Within DFT (LDA), H-phase AlCTi₂ (remark: doubtful: it includes the strain energy of another functional's geometry) is found to have a formation energy of -0.8 eV/atom.